Computed values

Within BLYP, Mg$_{2}$Cd$_{3}$S$_{3}$Se$_{2}$ (space group R3m, No. 160) is found to have a bulk modulus K of 50 GPa.

Within r2SCAN meta-GGA, MgPtCuSn (space group F-43m, No. 216) is found to have an enthalpy of formation of -0.4 eV/atom.